BaRhCd intermetallic in Pnma, (101) slab; r²SCAN; work function Φ: 2.24 eV
PtGe2 (platinum germanide) in Pnnm, (101) slab; r²SCAN; work function Φ: 4.71 eV
LaYMn4Si4 in P4/mmm, (104) surface; r²SCAN; work function Φ: 3.62 eV
YPtAs in P63/mmc, (10-14) surface; r2SCAN+rVV10; work function Φ: 3.93 eV
CuAl in Pm-3m, (221) surface; r²SCAN; work function Φ: 4.46 eV
Tm5Rh4Ge10 (thulium rhodium germanide) in P4/mbm, (110) slab; r²SCAN; work function Φ: 3.61 eV
Ti2V3C4 (titanium vanadium carbide) in C2/m, (31-2) slab; r²SCAN; work function Φ: 4.10 eV
NiRh2Se4 (nickel rhodium selenide) in C2/m, (20-1) slab; r2SCAN+rVV10; work function Φ: 5.25 eV
Li2IrIn8 intermetallic in P4/mmm, (101) slab; r²SCAN; work function Φ: 3.95 eV
Ni3As2 in Ibam, (010) surface, no spin; r²SCAN; work function Φ: 4.79 eV
AuCu3-type YbSn3, (211) slab; r²SCAN; work function Φ: 3.86 eV
ScV2Al4 intermetallic in I4/mmm, (301) slab; r²SCAN; work function Φ: 3.92 eV